CNTi2 (I41/amd, no. 141), bound B–vacancy pair, with the vacancy on the C site,
functional: r2SCAN
remark: not checked against measurements; the lone vacancy reconstructs, with one N atom moved from its own site to a site of C
log10 of the vacancies per host atom needed to trap half of the B (100 °C): -53.1
log10 of the vacancies per host atom needed to trap half of the B (400 °C): -29.1
log10 of the vacancies per host atom needed to trap half of the B (800 °C): -18.0

ditantalum carbide (Ta2C) (P-3m1, no. 164), bound B–vacancy pair, with the vacancy on the Ta site,
functional: r²SCAN+rVV10 on rescaled r²SCAN geometries
remark: not checked against measurements
log10 of the vacancies per host atom needed to trap half of the B (100 °C): -21.3
log10 of the vacancies per host atom needed to trap half of the B (400 °C): -12.2
log10 of the vacancies per host atom needed to trap half of the B (800 °C): -8.0

dinickel silicide (Ni2Si) (Pnma, no. 62), bound B–vacancy pair, with the vacancy on the Ni site,, lowest-energy Ni site
functional: PBEsol on rescaled r²SCAN geometries
remark: not checked against measurements; includes the vacancy's move to another kind of site
log10 of the vacancies per host atom needed to trap half of the B (100 °C): -12.0
log10 of the vacancies per host atom needed to trap half of the B (400 °C): -6.9
log10 of the vacancies per host atom needed to trap half of the B (800 °C): -4.6